DFT results

DFT (r2SCAN) run on Ni3In2Ge in P6/mmm, hexagonal finished: lowest q = 0 optical phonon frequency ν_opt (minus sign if imaginary) = -32.18 cm-1
DFT-PBEsol run on wurtzite cadmium selenide, (10-10) biaxial strain, ε = -0.5% finished: strain energy Es = 0.402 meV/atom, mean biaxial stress (tension positive) = -0.342 GPa
DFT (r2SCAN) run on Ag3NbSe2Te2 in Cmm2 finished: static relative permittivity = 6.5
DFT (LDA) run on GaNbO4 in F-43m, +1.5% uniaxial strain along [110] finished: mean electronic dielectric constant ε∞ = 2.461, direction-averaged n(0) = 1.569